Simulation summary

crystal  case  functional  remark  result
a-Hf<sub>2</sub>Si<sub>2</sub>O<sub>5</sub>N<sub>2</sub>  reaction Hf-N + NH3 → Hf-NH2 + H-N of one molecule with one Hf-N bond, one typical site, bond length 2 Å, attacked Hf bound to 5 O and 1 N, leaving N bound to 2 Si and 1 Hf with angles of 100° and 139° to that bond  PBE0-D3(BJ) on r2SCAN+rVV10 geometries  a learned potential made the glass; the attacked bond doesn't fully break; a higher saddle may lie on the way  calculated electronic gap of the cell at k = 0 in the transition state (TS) 5.25 eV
amorphous SiO2 of ordinary density, built by bond switching  reaction Si-O + H2O → Si-OH + H-O of one molecule with one Si-O bond, at one 1.62 Å bond picked for a low transition state, with the attacked Si bonded to 4 O, and the leaving O to 2 Si at an angle of 122° to the bond  PBE0-D3(BJ) on r2SCAN+rVV10 geometries  the glass is a bond-switching model  calculated Γ-point band gap of the cell before the molecule is introduced 8.31 eV; calculated supercell band gap at Γ with the unreacted molecule nearby 8.02 eV
a-SiBCN (8 at.% H, Si<sub>28</sub>B<sub>24</sub>N<sub>54</sub>C<sub>8</sub>H<sub>10</sub> supercell)  reaction Si-C + HF → Si-F + H-C of one molecule with one Si-C bond, scission of one typical 2.01 Å bond, first shell of attacked Si: 2 N + 2 C, of departing C: 4 Si, Si–C–Si angles involving this bond 91°, 115° and 117°  PBE0-D3(BJ) on r2SCAN+rVV10 geometries  the glass is a bond-switching model; this glass's gap and easiest reactions may be those of defects; the molecule splits at another bond first  calculated product-state energy gap of the cell at the Gamma point 3.88 eV
fluorosilicate glass (SiOF) with 7% F (modelled as Si36F8O68)  reaction Si-F + H2O → Si-OH + HF of one molecule with one Si-F bond, at one 1.58 Å bond picked as typical, with the attacked Si bonded to F at 1.58, O at 1.60, O at 1.62 and O at 1.62 Å, and the leaving F to 1 Si  PBE0-D3(BJ) on r2SCAN+rVV10 geometries  the glass is a bond-switching model  calculated Γ-point band gap of the cell before the molecule is introduced 8.41 eV; calculated supercell band gap at Γ with the unreacted molecule nearby 7.52 eV; calculated electronic gap of the cell at k = 0 in the transition state (TS) 8.24 eV; calculated product-state energy gap of the cell at the Gamma point 8.40 eV
a-SiOCN (11 at.% H, Si<sub>40</sub>O<sub>40</sub>N<sub>18</sub>C<sub>10</sub>H<sub>14</sub> supercell)  reaction Si-N + NH3 → Si-NH2 + H-N of one molecule with one Si-N bond, one typical site, d(Si–N) = 1.73 Å, ∠Si–N–Si = 116° and 118° to this bond, attacked Si coordination 2 O + 1 N + 1 C, leaving N coordination 3 Si  r2SCAN+rVV10  the glass is a bond-switching model; the attacked bond doesn't fully break  calculated product-state energy gap of the cell at the Gamma point 4.07 eV
Si<sub>36</sub>N<sub>22</sub>C<sub>28</sub>H<sub>54</sub> model of a-SiCN:H at 39 at% H  reaction Si-N + HF → Si-F + H-N of one molecule with one Si-N bond, for a single Si–N bond of 1.72 Å chosen as representative, the attacked Si having 3 N and 1 C nearest neighbours and the leaving N having 1 H and 2 Si, at 118° and 128° to the bond  PBE0-D3(BJ) on r2SCAN+rVV10 geometries  the glass is a bond-switching model; the highest of 3 saddles; a higher saddle may lie on the way  calculated electronic gap of the cell at k = 0 in the transition state (TS) 5.58 eV
organosilicate glass (SiCOH) with two methyl groups to three Si (modelled as Si27C18O45H54)  reaction Si-O + HCl → Si-Cl + H-O of one molecule with one Si-O bond, at one 1.65 Å bond picked for a low transition state, with the attacked Si bonded to 3 O and 1 C, and the leaving O to 2 Si at an angle of 127° to the bond  PBE0-D3(BJ) on r2SCAN+rVV10 geometries  the glass is a bond-switching model  calculated Γ-point band gap of the cell before the molecule is introduced 7.88 eV; calculated supercell band gap at Γ with the unreacted molecule nearby 7.93 eV; calculated electronic gap of the cell at k = 0 in the transition state (TS) 7.47 eV; calculated product-state energy gap of the cell at the Gamma point 7.95 eV
a-Si<sub>4</sub>O<sub>5</sub>N<sub>2</sub>  reaction Si-O + NH3 → Si-NH2 + H-O of one molecule with one Si-O bond, site selected for a low-energy activated complex, Si–O distance 1.65 Å, first shell of 2 O and 2 N for the attacked Si and 2 Si for the leaving O, Si–O–Si = 91°  PBE0-D3(BJ) on r2SCAN+rVV10 geometries  a learned potential made the glass  calculated Γ-point band gap of the cell before the molecule is introduced 6.07 eV; calculated supercell band gap at Γ with the unreacted molecule nearby 5.96 eV; calculated electronic gap of the cell at k = 0 in the transition state (TS) 6.05 eV; calculated product-state energy gap of the cell at the Gamma point 6.16 eV